We ran vdW-DF2 on RuSn3Pb5 (Amm2, No. 38) (remark: doubtful: the cell and its end members may not have kept one structure) and found that its mixing enthalpy with respect to P-62m RuSn8 and P-62m RuPb8 is 16.12 meV per atom.
When Sr3PdSn3Bi2 (P-62m, No. 189) is calculated with r²SCAN+SOC (remark: doubtful: it includes the strain energy of another functional's geometry), the heat of formation is -0.71 eV per atom.
We ran WC on YScTi2V2Ir4 (C222, No. 21) and found that its electronic DOS in a window of about ±0.4 eV centered on the Fermi energy is 0.803 states/eV per atom.
When ZrCoGe (P4/nmm, No. 129) is calculated with DFT (PBEsol), the electronic DOS in a window of about ±0.2 eV centered on the Fermi energy is 0.859 states/eV per atom.
When Ga2PSb (P3m1, No. 156) is calculated with r2SCAN meta-GGA, the heat of formation is -0.28 eV per atom.
We ran DFT (PBEsol) on a neutral In vacancy (6-fold site) in BaIn4Sb2 (C2/m, No. 12) (28-atom supercell, elemental reference states) and found that its formation enthalpy is 0.59 eV.
We ran DFT (PBEsol) on FrLi2AgS2 (C2/m, No. 12) and found that its direction-averaged hole mass mh (harmonic mean) is 1.590 mₑ, its modulus of rigidity (Hill average) is 5.50 GPa, its VRH Young's modulus is 14.00 GPa, its ω_max(Γ) of the simulation cell is 613.6 cm-1, its median of the optical transition energies is 5.352 eV and its Poisson's ratio (Hill) is 0.274.
We ran WC on RuAl2(001) surface (I4/mmm, No. 139) (thickness t = 12.6 Å) (remark: doubtful: it includes the strain energy of another functional's geometry) and found that its surface formation energy is 1.75 J/m².
When ZnInGe (P-1, No. 2) is calculated with DFT (PBEsol), the electronic DOS in a window of about ±0.4 eV centered on the Fermi energy is 0.376 states/eV per atom.
We ran HSE06 hybrid DFT on BaAs2Te2Se6(110) surface (P-1, No. 2) (thickness t = 4.3 Å) and found that its mean nearest-neighbor separation is 2.529 Å, its distance between the top and bottom atomic planes of the slab is 2.756 Å and its smallest interatomic separation is 2.430 Å.
We ran HSE06 hybrid DFT on CuAsO4(110) surface (I4_1md, No. 109) (thickness t = 4.5 Å) and found that its calculated energy band gap is 2.27 eV.
When a neutral Fe vacancy in FeIn2O4 (I41/amd) (28-atom cell) is calculated with HSE06 hybrid DFT, the net spin magnetization integrated over the cell is 14 μB and the highest spin magnetic moment among all atomic sites is 4.021 μB.
We ran HSE12 on the (10-11) surface of LaYO3 (P6/mmm) (16.2 Å film) (remark: doubtful: it includes the strain energy of another functional's geometry) and found that its surface formation energy is 0.75 J/m².
We ran r2SCAN meta-GGA on a neutral Al vacancy in Ti3Al (I4/mmm, No. 139) (supercell of 36 atoms) and found that its electronic DOS in a window of about ±0.4 eV centered on the Fermi energy is 1.053 states/eV per atom.
We ran r²SCAN+rVV10 on TiAl2(001) surface (I4_1/amd, No. 141) (thickness t = 18.1 Å) and found that its calculated energy band gap is 0.00 eV.
When a neutral Ba interstitial in Ba3Ti2PbO9 (P-3m1) (30-atom cell, from the pure elements) is calculated with AM05 (remark: doubtful: it includes the strain energy of another functional's geometry), the formation enthalpy is 4.26 eV.
When Nb5Au(100) surface (Cmmm, No. 65) (thickness t = 4.6 Å) is calculated with DFT-LDA, the workfunction is 4.56 eV.
When Mg substituting for Al in In2AlSb3 (P1) (1 in 6) is calculated with HSE12s, the electronic DOS in a window of about ±0.4 eV centered on the Fermi energy is 0.340 states/eV per atom.
When W2MoSe2Te4 (P-6m2) is calculated with r²SCAN+rVV10, the calculated widest band gap in the vicinity of the Fermi level is 0.255 eV and the calculated energy separation between the highest filled and lowest empty states is 0.255 eV.
When the (010) surface of Na4TlI5 (Immm) (6.6 Å film) is calculated with PET-MAD-S 1.6+D3(BJ) (machine-learned potential), the surface formation energy is 0.17 J/m².
When Y6Al2C(111) surface (Fm-3m, No. 225) (thickness t = 22.1 Å) is calculated with DFT (PBEsol), the electronic DOS in a window of about ±0.2 eV centered on the Fermi energy is 0.698 states/eV per atom.
When La3MnGaS7 (P6_3, No. 173) is calculated with PBEsol+SOC (remark: not the ground state), the highest spin magnetic moment among all atomic sites is 4.191 μB and the magnitude of the largest atomic orbital magnetic moment is 0.006 μB.
We ran DFT-LDA on BaBi4O6Br2 (I4/mmm, No. 139) (remark: doubtful) and found that its electronic DOS in a window of about ±0.4 eV centered on the Fermi energy is 0.170 states/eV per atom.
We ran GAM on MgSc2Pd4Sn (R-3m, No. 166) and found that its electronic DOS in a window of about ±0.4 eV centered on the Fermi energy is 0.487 states/eV per atom.
We ran r2SCAN meta-GGA on Ga substituting for In (6-fold site) in CsIn3 (F222) (1 in 18) and found that its substitutional energy is 0.26 eV.
When Sn2ZnO3 (Pmmn, No. 59) is calculated with HISS, the calculated direct band gap is 2.394 eV and the direction-averaged hole mass mh (harmonic mean) is 0.593 mₑ.
We ran PET-OMAD-S (machine-learned potential) on a substitutional Ti impurity at the Sc site (6-fold site) in Sc5InAl2 (I4/mcm, No. 140) (sublattice concentration 1/20) and found that its substitutional energy is 0.53 eV.
When RbK2NbO4(100) surface (I-42m, No. 121) (thickness t = 11.8 Å) is calculated with r2SCAN meta-GGA, the E_vac − E_VBM is 5.17 eV.
When Cu2ZnI4(101) surface (I-42m, No. 121) (thickness t = 21.3 Å) is calculated with PET-MAD-S 1.6 (machine-learned potential), the surface formation energy is 0.13 J/m².
We ran r2SCAN meta-GGA on the (11-20) surface of YRhAl4Ge2 (R-3m) (4.1 Å film) and found that its mean nearest-neighbor separation is 2.489 Å, its distance between the top and bottom atomic planes of the slab is 2.508 Å and its smallest interatomic separation is 2.365 Å.
We ran GW (G0W0 from HSE06) on K2MgC2O6 (R-3m, No. 166) and found that its calculated widest band gap in the vicinity of the Fermi level is 8.210 eV and its calculated energy separation between the highest filled and lowest empty states is 8.210 eV.
When NiV2O6 (Amm2) is calculated with mBEEF, the calculated energy band gap is 1.50 eV.